First-principles data

compound  symmetry  case  theory  result
Al6As5P  Pm, no. 6  -  GFN1-xTB (tight binding)  cell volume per atom 22 Å³/atom
MoN4Zr3  Cmmm, no. 65  +1.5% uniaxial strain along [010]  LDA  calculated E_gap 0.0 eV
CrO2Pt  C2/m, no. 12  +3% uniaxial strain along [001], other dimensions held  PBE  average nearest-neighbor distance ⟨d_NN⟩ 2.019 Å; shortest Cr–neighbor distance in the first coordination shell 2.000 Å; maximum distance from Cr to its first-shell neighbors 2.005 Å
KSnF3  Pm-3m  -  PBEsol  c44 6.45 GPa; ν (Hill average) 0.360; v_L (polycrystal) 4.190 km s⁻¹; S-wave velocity of the polycrystalline material 1.961 km s⁻¹; Θ_D (elastic) 241.6 K
Co9EuSi2  I41/amd, no. 141  -  PBE+U  a-axis lattice constant 9.722 Å; cell parameter along the c axis 6.322 Å
CdNiO4  Amm2, no. 38  at 5 GPa  PBE+D3(BJ)  net magnetic moment μ 0.0 μ_B/atom
LiPTe4Zn  I-4, no. 82  -  PBEsol  c13 16.28 GPa; c33 23.94 GPa; c44 11.73 GPa; ν (Hill average) 0.322; v_L (polycrystal) 2.506 km s⁻¹; S-wave velocity of the polycrystalline material 1.285 km s⁻¹
MoSe2Te2W  -  2D form  PBEsol  E_vac − E_CBM 3.7 eV